compound & symmetry & system & theory & surface formation energy [J/m^2] \\
\hline
rock-salt dysprosium monophosphide(100) surface & - & - & r2SCAN meta-GGA & 0.84 \\
Ag4Ta7(PF6)F42(101) surface & P1 & - & r2SCAN+D4 & 0.19 \\
Ni5Zn2Si(221) surface & Cmmm & no spin & r2SCAN meta-GGA & 1.80 \\
Ti6ZnSn(100) surface & Pm-3 & - & r2SCAN meta-GGA & 1.77 \\
SrCu4As2(10-11) surface & R-3m & - & r2SCAN meta-GGA & 0.80 \\
LiBiS2(21-34) surface & R-3m & - & r2SCAN meta-GGA & 0.36 \\
Li2HfN2(0001) surface & P-3m1 & - & r2SCAN meta-GGA & 0.52 \\
AlVO3 & R-3 & (0001) surface & r2SCAN meta-GGA & 1.88 \\
ordered Mg0.4375Hg0.0625Cd0.5Te0.25Se0.75(210) surface & P1 & - & r2SCAN meta-GGA & 0.38 \\
GdFe2SiC(001) surface & Cmcm & - & r2SCAN meta-GGA & 2.36 \\
Pb18TiSiO22(100) surface & I4 & - & r2SCAN+rVV10 & 0.64 \\
Ba2V3O9(11-1) surface & P21 & - & r2SCAN+U+rVV10 & 0.87 \\